First-principles data

Q: What does PBEsol give for Li₃TaNb₂O₉ in Cm?
A: The density is 4.796 g/cm³, the mean distance to the nearest neighbour is 1.905 Å, the lattice constant a is 5.645 Å, the lattice constant b is 16.52 Å, the lattice constant c is 3.950 Å and the β of the conventional cell is 92.10 °.

Q: What does PBE+D3(BJ) give for AuGaCl₄ in C2/m?
A: The density is 4.790 g/cm³, the mean distance to the nearest neighbour is 2.435 Å, the lattice constant a is 11.69 Å, the lattice constant b is 3.560 Å, the lattice constant c is 6.962 Å and the β of the conventional cell is 102.3 °.

Task: estimate the LDA result for SiC in P-6m2.
Answer: density 3.756 g/cm³, mean distance to the nearest neighbour 2.074 Å, lattice constant a 2.835 Å, lattice constant c 2.546 Å and shortest distance from Si to another atom 2.074 Å
In the lab, SiC (6H, P63mc) shows a density of 3210 kg/m³, or 3.21 g/cm³ (300 K).

Q: What does PBEsol give for PtNi3Al4 in Pm?
A: The density is 7.867 g/cm³, the mean distance to the nearest neighbour is 2.428 Å, the lattice constant a is 5.061 Å, the lattice constant b is 3.907 Å, the lattice constant c is 5.359 Å and the β of the conventional cell is 107.4 °.

Q: What does PBEsol give for Ga₅P₃As₂ in R3m?
A: The density is 4.657 g/cm³, the mean distance to the nearest neighbour is 2.372 Å, the lattice constant a is 3.906 Å, the lattice constant c is 47.86 Å and the mean distance from the Ga site to its 4 nearest neighbours is 2.393 Å.

Q: What does PBEsol give for Ga₂AsSb in R3m?
A: The density is 5.447 g/cm³, the mean distance to the nearest neighbour is 2.515 Å, the lattice constant a is 4.169 Å, the lattice constant c is 40.84 Å and the mean distance from the Ga site to its 4 nearest neighbours is 2.554 Å.

Task: estimate the PBEsol result for Sc₇V in P6̄m2.
Answer: density 3.415 g/cm³, mean distance to the nearest neighbour 3.030 Å, lattice constant a 3.224 Å, lattice constant c 19.75 Å and mean distance from the Sc site to its 12 nearest neighbours 3.180 Å

Q: What does PBEsol give for AgZn3SbO6 in R-3c?
A: The density is 6.393 g/cm³, the mean distance to the nearest neighbour is 1.963 Å, the lattice constant a is 8.886 Å, the lattice constant c is 11.89 Å and the mean distance from the Ag site to its 6 nearest neighbours is 2.463 Å.

Q: What does PBE+D3(BJ) give for BiVO₂Se₂ in P6̄m2?
A: The density is 7.542 g/cm³, the mean distance to the nearest neighbour is 2.496 Å, the lattice constant a is 2.955 Å, the lattice constant c is 13.10 Å and the mean distance from the Bi site to its 12 nearest neighbours is 3.085 Å.

Task: estimate the PBEsol result for MoCoNi₂ in Pmmm (remark: not the ground state).
Answer: density 9.843 g/cm³, mean distance to the nearest neighbour 2.432 Å, lattice constant a 2.543 Å, lattice constant b 3.644 Å, lattice constant c 4.956 Å and mean distance from the Mo site to its 12 nearest neighbours 2.548 Å

Q: What does rVV10 give for Pb4C3Ge in P3m1?
A: The density is 8.513 g/cm³, the mean distance to the nearest neighbour is 2.404 Å, the lattice constant a is 3.932 Å and the mean distance from the Pb site to its first shell of neighbours is 2.376 Å.

Task: estimate the PBE+D3(BJ) result for VWS₂Se₂ in P3m1.
Answer: density 6.955 g/cm³, mean distance to the nearest neighbour 2.420 Å, lattice constant a 3.216 Å, lattice constant c 12.18 Å and mean distance from the V site to its 6 nearest neighbours 2.414 Å

Task: estimate the PBEsol result for manganese chromite in F4̄3m (+2% biaxial strain in the (001) plane).
Answer: density 4.994 g/cm³, mean distance to the nearest neighbour 1.985 Å, shortest distance from O to its first shell of neighbours 1.978 Å, longest distance from O to its first shell of neighbours 2.018 Å and strain normal to the (001) plane -2.451 %
When unstrained MnCr2O4 (cubic, Fd-3m) is measured, the density is 4.97 g/cm³ (293 K).

Q: What does PBE+D3(BJ) give for GeSn₃S₇Se in P3m1?
A: The density is 4.570 g/cm³, the mean distance to the nearest neighbour is 2.558 Å, the lattice constant a is 3.627 Å, the lattice constant c is 23.35 Å and the mean distance from the Ge site to its 6 nearest neighbours is 2.532 Å.

Task: estimate the PBE result for GdAgPb in P6₃/mmc.
Answer: density 10.23 g/cm³, mean distance to the nearest neighbour 3.023 Å, lattice constant a 4.929 Å, lattice constant c 7.286 Å and mean distance from the Ag site to its 3 nearest neighbours 2.846 Å

Q: What does PBE+D3(BJ) give for Re₂SSe₂Te in P3m1?
A: The density is 9.620 g/cm³, the mean distance to the nearest neighbour is 2.507 Å, the lattice constant a is 3.288 Å, the lattice constant c is 12.72 Å and the mean distance from the Re site to its 6 nearest neighbours is 2.544 Å.